Calculations on an isolated pair of neutral Li and Sb atoms (lowest electronic state found, relative to the separate atoms) with scalar-relativistic CCSD(T) (remark: not checked against measurements) yield an interaction energy (0.8 Å apart) of 83.47 eV, an interaction energy (0.9 Å apart) of 53.02 eV, an interaction energy (1 Å apart) of 34.61 eV, an interaction energy (1.1 Å apart) of 23.26 eV, an interaction energy (1.2 Å apart) of 16.05 eV and an interaction energy (1.3 Å apart) of 11.30 eV.
Calculations on an isolated system of one neutral manganese atom and one neutral lutetium atom (lowest electronic state found, relative to the separate atoms) with scalar-relativistic PBE0 (remark: not checked against measurements) yield an interaction energy (1.3 Å apart) of 26.21 eV, an interaction energy (1.4 Å apart) of 16.18 eV, an interaction energy (1.5 Å apart) of 9.822 eV, an interaction energy (1.6 Å apart) of 6.115 eV, an interaction energy (1.8 Å apart) of 2.427 eV and an interaction energy (2 Å apart) of 0.798 eV.
With scalar-relativistic r2SCAN, we obtain for an isolated system of one neutral rhenium atom and one neutral mercury atom (lowest electronic state found, relative to the separate atoms) (remark: not checked against measurements) an interaction energy (0.45 Å apart) of 7881.4 eV, an interaction energy (0.5 Å apart) of 5492.8 eV, an interaction energy (0.6 Å apart) of 2819.2 eV, an interaction energy (0.7 Å apart) of 1564.3 eV, an interaction energy (0.8 Å apart) of 906.3 eV and an interaction energy (0.9 Å apart) of 542.4 eV.
Calculations on an isolated pair of neutral Fe and Se atoms (lowest electronic state found, relative to the separate atoms) with scalar-relativistic Hartree-Fock (remark: not checked against measurements) yield an interaction energy (0.6 Å apart) of 798.1 eV, an interaction energy (0.7 Å apart) of 475.6 eV, an interaction energy (0.8 Å apart) of 287.9 eV, an interaction energy (0.9 Å apart) of 176.3 eV, an interaction energy (1 Å apart) of 109.6 eV and an interaction energy (1.1 Å apart) of 69.39 eV.